First-principles data

| formula | symmetry | functional | result |
|---|---|---|---|
| rhombohedral Mg2NiZn3 | No. 166 | DFT-PBEsol | DOS near EF (about ±0.2 eV) 0.312 states/eV per atom; VRH shear modulus G 62.26 GPa; Young's modulus E in the Hill approximation 152.6 GPa; C11 167.5 GPa; C12 62.84 GPa; C13 42.75 GPa |
| rhombohedral La2AsTe | No. 166 | DFT (LDA) | DOS near EF (about ±0.2 eV) 0.431 states/eV per atom; mean Fermi velocity ⟨vF⟩ 5.550 10⁵ m/s |
| hexagonal V4GaSiN2 | No. 187 | MS2 | DOS near EF (about ±0.2 eV) 0.824 states/eV per atom |
| tetragonal Rh4TiAl5 | No. 123 | DFT-r2SCAN | DOS near EF (about ±0.2 eV) 0.323 states/eV per atom |
| rhombohedral Ba2Co2Zn | No. 166 | DFT-r2SCAN | DOS near EF (about ±0.2 eV) 0.507 states/eV per atom; spin polarization P close to the Fermi level 32.10 %; maximum local spin moment 1.736 μ_B |
| tetragonal CaAg5Mg | No. 119 | LDA (VWN) | DOS near EF (about ±0.2 eV) 0.395 states/eV per atom |
| trigonal YPd2AgGa2 | No. 164 | DFT-HSE06 | DOS near EF (about ±0.2 eV) 0.355 states/eV per atom |
| monoclinic Nb3W2Mo | No. 10 | LDA (VWN) | DOS near EF (about ±0.2 eV) 0.613 states/eV per atom |